The (110) facet of Ti4IrCu [#123] (t_film = 6.4 Å) was studied in r²SCAN, where its electronic DOS in a window of about ±0.2 eV centered on the Fermi energy equals 1.196 states/eV per atom.
The (100) facet of NiHfAs2 [#129] (t_film = 9.5 Å) was studied in HISS (remark: doubtful: it includes the strain energy of another functional's geometry), where its surface formation energy equals 1.49 J/m2.
A platinum-on-gold substitution (PtAu) in Nb6RhAu [#200] (1 out of 4) was studied in r2SCAN+SOC, where its energy of substitution equals -1.18 eV.
Within r²SCAN, the (11-20) surface of InAlSbAs [P3m1] (17.3 Å film) is found to have a calculated E_gap of 0.90 eV.
Within HSE, KHBr2 [#140] is found to have a volume per atom of 28.9 A^3/atom.
Within HSE, MgLi2SiSe2S2 [C2] is found to have a volume per atom of 21.6 A^3/atom.
Hf2SSe3 [#156] was studied in r2SCAN+D3(BJ), where its a-axis length equals 3.713 Å and its cell parameter along the c axis equals 12.23 Å.
Pb substituting for Bi in MnBiNbO5 [P1] (1 in 4) was studied in r2SCANh, where its calculated largest spacing between adjacent energy levels near the Fermi level equals 1.965 eV, its calculated energy gap between occupied and unoccupied states equals 1.965 eV, its net spin magnetic moment per cell equals 1 μB and its largest local spin magnetic moment μ_spin equals 4.364 μB.
Cu2As2ClF9 [P1] (far pair) was studied in rVV10 (remark: not the ground state), where its net spin magnetic moment per cell equals 4 μB, its largest local spin magnetic moment μ_spin equals 0.725 μB and its pair interaction energy (negative = attractive) equals -0.098 eV.
Within GAM, a neutral In vacancy (site 2 of 3) in In3Al2N3As2 [Cm] (30-atom cell, from the pure elements) (remark: doubtful: it includes the strain energy of another functional's geometry) is found to have a formation energy of 2.62 eV.
A neutral palladium vacancy (VPd) (4-fold site) in Pd3CuO6 [#65] (30 atoms per supercell) was studied in BEEF-vdW, where its electronic DOS in a window of about ±0.4 eV centered on the Fermi energy equals 0.527 states/eV per atom.
The (110) facet of Y5Pd4In [#123] (t_film = 4.9 Å) was studied in HSE (remark: doubtful: it includes the strain energy of another functional's geometry), where its surface formation energy equals 0.99 J/m2.
Within GGA-PBEsol, a gallium-on-cobalt substitution (GaCo) (site 1 of 2) in RuCo2CuAl4 [#123] (1 out of 8) is found to have an electronic DOS in a window of about ±0.4 eV centered on the Fermi energy of 0.388 states/eV per atom.
FeCo3 [#221] was studied in HSE, where its magnetic moment equals 2.18 μ_B/atom.
A freestanding sheet of NbCr2Se6 [#12] (1-layer) was studied in r2SCAN+rVV10, where its magnetic moment equals 0.60 μ_B/atom.
Within SevenNet-0 (machine-learned potential), Sc2In3 [#83] is found to have a bulk modulus K of 66 GPa.
The (110) facet of thortveitite-type Co2As2O7 (t_film = 14.9 Å) was studied in PET-OMat-S (machine-learned potential) (remark: doubtful: the cells may differ in a second way, such as a distortion that only some of them made, so their differences needn't come from the stated change), where its surface formation energy equals 0.41 J/m2.
Ni4GeSi3 [#36] was studied in GGA-PBEsol, where its electronic DOS in a window of about ±0.4 eV centered on the Fermi energy equals 0.283 states/eV per atom.
Within r²SCAN, a neutral niobium vacancy (VNb) (next to 7 Al, 5 Co and 4 Nb) in NbCoAl [#38] (36 atoms per supercell, pure elements as reference) is found to have a formation energy of 3.48 eV.
The (100) surface of V2In [I4/mmm] (4.7 Å film) was studied in HSE12s (remark: doubtful: it includes the strain energy of another functional's geometry), where its surface formation energy equals 1.96 J/m2.
Within vdW-DF-cx, a (100) surface slab of CaFe2SiP (thickness: approx. 8 Å) is found to have a magnetic moment of 0.31 μ_B/atom.
Within MN15, a hafnium-on-lanthanum substitution (HfLa) (site 1 of 2) in La4MnOSe6 [#186] (1 out of 8) is found to have a calculated largest spacing between adjacent energy levels near the Fermi level of 1.866 eV, a net spin magnetic moment per cell of 9 μB and a largest local spin magnetic moment μ_spin of 4.344 μB.
The (100) surface of Sr6InAl [I4/mmm] (5.7 Å film) was studied in PET-OMat-S (machine-learned potential), where its surface formation energy equals 0.34 J/m2.
Within PET-OMat-S (machine-learned potential), Cr4Ni [#69] is found to have a volume per atom of 11.4 A^3/atom.
The (010) facet of ZrIr6Al5 [#65] (t_film = 18.8 Å) was studied in SCAN+rVV10, where its calculated E_gap equals 0.00 eV.
A neutral antimony-on-cadmium antisite (SbCd) in BaCaCdSb2 [#36] (30 atoms per supercell) was studied in r²SCAN, where its avg. 1NN radial relaxation around the defect (+ outward, − inward) equals 0.162 Å and its largest host-atom relaxation distance equals 0.253 Å.
The (010) facet of Cu2Ni3Sn2 [#8] (t_film = 5.8 Å) was studied in r²SCAN, where its nearest-neighbor distance averaged over all atoms equals 2.453 Å, its film thickness (nucleus to nucleus) equals 4.376 Å and its shortest interatomic contact equals 2.344 Å.
YMo2W2Cu3O12 [C2/m] was studied in r²SCAN, where its volume per atom equals 11.0 A^3/atom.
Within DD-r2SCANH, an yttrium-on-molybdenum substitution (YMo) in MoO3-II (1 out of 8) is found to have a calculated largest spacing between adjacent energy levels near the Fermi level of 3.372 eV, a calculated energy gap between occupied and unoccupied states of 3.372 eV, a net spin magnetic moment per cell of 3 μB and a largest local spin magnetic moment μ_spin of 1.663 μB. When undoped MoO3 (Pnma) is measured, the optical gap is 3.05 eV.
Within HSE, the (11-20) surface of CsScCdBr6 [P312] (3.5 Å film) is found to have a valence band maximum below the vacuum level of 7.19 eV.
Within rVV10+SOC, the (11-20) facet of BaBePH [#156] (t_film = 17.9 Å) is found to have a surface formation energy of 0.69 J/m2.
Within r²SCAN, PbCdSnTe3 [#44] is found to have an electronic DOS in a window of about ±0.2 eV centered on the Fermi energy of 0.107 states/eV per atom.